Computed values

With r²SCAN, we obtain for CsRbPb2I6 (Pmn21) a hole mass (harmonic mean over directions) of 0.922 m_e, a shear modulus (Hill average) of 6.28 GPa, a Young's modulus (Hill average) of 16.22 GPa, a Poisson's ratio (Hill average) of 0.293 and a longitudinal speed of sound in a polycrystal of 2.049 km/s. With revTPSS, we obtain for In$_3$AlP$_3$Sb (No. 160) a hole mass (harmonic mean over directions) of 0.168 m_e. Calculations on W2Mo2S7Se (P3m1) with r2SCAN+D3(BJ) yield a hole mass (harmonic mean over directions) of 0.940 m_e. With PBEsol+D3, we obtain for RbLiTeCl$_6$ (No. 149) (remark: doubtful: it relaxed to a cell whose proportions differ from the given one's by over 8%) a hole mass (harmonic mean over directions) of 2.322 m_e, a shear modulus (Hill average) of 5.18 GPa, a Young's modulus (Hill average) of 14.06 GPa, an elastic constant C11 of 31.91 GPa and an elastic constant C12 of 21.33 GPa. With GLLB-SC, we obtain for SrCaNI (No. 187) (remark: doubtful) a hole mass (harmonic mean over directions) of 6.388 m_e. Calculations on lithium aluminum disulfide (No. 115) with r²SCAN (remark: doubtful) yield a hole mass (harmonic mean over directions) of 1.228 m_e. Calculations on ScInN$_2$ (No. 47) with LAK (remark: doubtful) yield a hole mass (harmonic mean over directions) of 0.493 m_e. Calculations on Sr2AgAs (R-3m) with WC (remark: doubtful) yield a hole mass (harmonic mean over directions) of 0.580 m_e. Calculations on Ga$_2$S$_5$ (No. 12) with HSE06+D3(BJ) yield a hole mass (harmonic mean over directions) of 0.455 m_e, a shear modulus (Hill average) of 19.07 GPa, a Young's modulus (Hill average) of 46.40 GPa, a highest zone-centre vibration of the computed cell of 433.5 cm⁻¹ and a Poisson's ratio (Hill average) of 0.217. Calculations on KLi$_2$Sb (No. 38) with WC (remark: doubtful) yield a hole mass (harmonic mean over directions) of 0.419 m_e. With r²SCAN, we obtain for Cd$_5$SSe$_3$Te (No. 44) a hole mass (harmonic mean over directions) of 0.269 m_e. With v2-sregTM, we obtain for Bi2S2Se (R3m) a hole mass (harmonic mean over directions) of 0.526 m_e.